First-principles data

PET-OMAD-S (machine-learned potential) gives an ultrathin sheet of MoReTe4 (+0.8% uniaxial strain along the shortest lattice vector) an energy relative to the unstrained cell of 0.390 meV/atom and a uniaxial stress, positive in tension of 0.523 N/m.

r²SCAN predicts that MoRu2Ni in P-6m2, no. 187 has a density of states within about 0.2 eV of the Fermi level of 1.295 states/eV per atom and a mean Fermi velocity of 3.084 10⁵ m/s.

rVV10 gives Sn2BiTaO6 in Pmm2, no. 25 a lowest optical phonon at the zone centre (negative if imaginary) of -164.6 cm⁻¹.

mBJ gives LiInO2 in P41212, no. 92 an electron effective mass of 0.49 m_e.